crystal & symmetry & case & theory & remark & result \\
\hline
Ti4CoBi2 & No. 15 & Va_Ti⁰ defect, 28-atom simulation cell & HSE & - & density of states within about 0.4 eV of the Fermi level 0.551 states/eV per atom \\
chalcopyrite ZnSnAs2 & No. 122 & Ni_Zn defect, sublattice concentration 1/8 & GGA-PBEsol & doubtful: the moment doesn't fit the electron count, so bands are partly filled on this k-mesh & calculated gap between filled and empty levels 0.000 eV \\
Bi3TeSe3(010) surface & No. 11 & film thickness 4.0 Å & MACE-MPA-0 (machine-learned potential) & - & surface energy 0.19 J/m² \\
Pd2Te2SeS(100) surface & No. 4 & film thickness 18.3 Å & r²SCAN & doubtful: it includes the strain energy of another functional's geometry & surface energy 0.31 J/m² \\
MgAg2TiS4 & No. 82 & - & PBEsol+DMFT & - & calculated band gap 1.38 eV \\
PtAg3Zn4(110) surface & No. 123 & film thickness 8.2 Å & GGA-PBEsol & - & work function 4.60 eV \\
Ca2Mg2CuSe5 & Imm2 & - & TASK & - & calculated band gap 0.00 eV \\
thortveitite (Sc2Si2O7) & C2/m & neutral Sc vacancy, 33-atom cell, from the pure elements & MACE-MPA-0 (machine-learned potential) & - & defect formation energy 13.39 eV \\
hexagonal YH3O3(0001) surface & - & film thickness 8.7 Å & vdW-DF-cx & - & ionization potential 5.42 eV \\
Na2Nb2Se3S(11-20) surface & No. 156 & film thickness 8.7 Å & HSE & - & electron affinity 3.88 eV \\
gersdorffite-P213 (NiAsS) & - & Va_S⁰ defect, 24-atom host supercell, chemical potentials taken from the elemental phases & HSE & doubtful: it includes the strain energy of another functional's geometry & defect formation energy 1.81 eV \\
Ti2VMoC4 & No. 160 & W_V defect, sublattice concentration 1/4 & HSE & - & density of states within about 0.4 eV of the Fermi level 0.261 states/eV per atom \\
Ru2PtNiAl4 & No. 123 & Cu_Ni defect, sublattice concentration 1/4 & LDA & doubtful: it includes the strain energy of another functional's geometry & substitution energy 0.75 eV \\
Pt2I3Br2Cl & No. 1 & - & GGA-PBEsol & doubtful: the gap is so narrow that the bands may be inverted & mean electron mass 0.46 electron masses \\
ordered Mg0.5Zn0.5O & No. 156 & Ag_Mg defect (site 2 of 3), sublattice concentration 1/9 & GGA-PBEsol & - & substitution energy 6.52 eV \\
TaPd3 & Pmmn & (001) surface, 9.7 Å film & HSE & - & density of states within about 0.2 eV of the Fermi level 0.419 states/eV per atom \\
K2TaNbO6 & No. 225 & - & SevenNet-l3i5 (machine-learned potential) & - & elastic Debye temperature 611.8 K \\
Ti2TaMo2(0001) surface & No. 166 & film thickness 4.6 Å & LDA & - & surface energy 2.49 J/m² \\
ScCu2O4 & No. 15 & Zr_Sc defect, sublattice concentration 1/4 & GAM & - & spin polarisation near the Fermi level 29.61 %; net spin moment of the cell 4.362 μB; largest spin moment on one atom 0.297 μB \\
Al5PSb3As & No. 8 & - & GGA-PBEsol & - & Vickers hardness (empirical estimate) 5.014 GPa; longitudinal speed of sound in a polycrystal 5.238 km/s; transverse speed of sound in a polycrystal 2.928 km/s; elastic Debye temperature 327.6 K \\
Sn6SSe5 & No. 12 & - & PET-OMat-S (machine-learned potential) & - & shear modulus (Hill average) 22.39 GPa; Young's modulus (Hill average) 58.21 GPa; Poisson's ratio (Hill average) 0.300; longitudinal speed of sound in a polycrystal 3.684 km/s; transverse speed of sound in a polycrystal 1.970 km/s; elastic Debye temperature 217.5 K \\
geikielite (MgTiO3) & - & Cr_Mg defect, sublattice concentration 1/14 & r²SCAN+rVV10 & - & substitution energy 2.53 eV \\
ordered Hf0.25Zr0.75O2 & No. 89 & - & GGA-PBEsol & - & highest zone-centre vibration of the computed cell 700.0 cm⁻¹ \\
Cs2KRhCl6 & No. 225 & - & GGA-PBEsol & - & bulk modulus 21 GPa \\
TaTe2 & No. 160 & - & LDA & doubtful: it includes the strain energy of another functional's geometry & energy of formation -0.33 eV per atom \\
Ca2SnO4 & No. 55 & Rh_Sn defect, sublattice concentration 1/4 & AM05 & - & net spin moment of the cell 0.999 μB; largest spin moment on one atom 0.626 μB \\
Ti2Hf2MoC5 & R-3m & neutral C vacancy (next to 3 Hf and 3 Mo), 40-atom cell, from the pure elements & r²SCAN & - & defect formation energy 0.32 eV \\
β-CoAl & - & Rh_Co defect, sublattice concentration 1/16 & LDA & - & density of states within about 0.4 eV of the Fermi level 0.474 states/eV per atom \\
TiMnO4 & P2/c & (001) surface, 9.7 Å film & LDA & not the ground state & ionization potential 6.53 eV \\
ScVO3(11-20) surface & No. 148 & film thickness 5.1 Å & GGA-PBEsol & - & surface energy 1.39 J/m² \\
NbRu3Ge2 & No. 123 & Va_Ge⁰ defect, 24-atom host supercell, chemical potentials taken from the elemental phases & HSE & doubtful: it includes the strain energy of another functional's geometry & defect formation energy 1.71 eV \\
ordered Mg0.125Zn0.875O & No. 119 & Al_Zn defect (site 2 of 2), sublattice concentration 1/14 & HSE & - & calculated widest gap near the Fermi level 2.493 eV; calculated gap between filled and empty levels 0.000 eV \\